formula	symmetry	method	result
monoclinic CeK$_{2}$N$_{4}$U	P2/m, monoclinic	r2SCAN shifted to the HSE06 gap	long-wavelength refractive index 2.42; ε$_{∞}$ 5.84; refractive index n (λ = 589 nm) 2.57; double refraction at long wavelengths 0.520; birefringence value (Δn) at λ = 589 nm 0.628; Abbe number V$_{d}$ 11
rhombohedral C$_{2}$Ca	R-3m, rhombohedral	r²SCAN	VB1–VB2 splitting 1.32 eV